Crystal	Space group	System	Theory	Result
rhombohedral ordered Ga0.25Al0.75N	No. 160	on the lattice of InAl3N4	DFT (r2SCAN)	lowest optical phonon at the zone centre (negative if imaginary) 131.3 cm⁻¹; mean electronic relative permittivity 4.735; long-wavelength refractive index (mean over directions) 2.176; birefringence (extraordinary less ordinary index) 0.011
cubic PbSe2 (lead diselenide)	No. 205	-1.2% biaxial strain in the (111) plane	GFN1-xTB (tight binding)	energy relative to the unstrained cell 1.760 meV/atom; mean in-plane stress, positive in tension -0.831 GPa
trigonal barium disilicide	No. 164	-	DFT (r2SCAN)	resistivity at 300 K 32.3 μΩ cm
rhombohedral Ga3VZr2	No. 166	-	WC	calculated band gap 0.00 eV